DFT results

1. Cd4TeO3 [P-43m, no. 215]: LAK calculated band gap 0.0 eV
2. VSi3C4 [Cm, no. 8]: MACE-MPA-0 (machine-learned potential) (remark: without LO-TO splitting) highest zone-center phonon 726 cm-1
3. LiNa2BrI2 [Cmcm, no. 63]: DFT-r2SCAN density 3.644 g/cm³, mean distance to the nearest neighbour 2.956 Å, lattice constant a 6.176 Å, lattice constant b 18.48 Å, lattice constant c 6.174 Å, mean distance from Na to its 6 nearest neighbours 3.106 Å
4. CdCN2 [R-3m], +1.5% uniaxial strain along [11-20]: DFT-PBEsol energy relative to the unstrained cell 0.714 meV/atom, uniaxial stress, positive in tension 1.163 GPa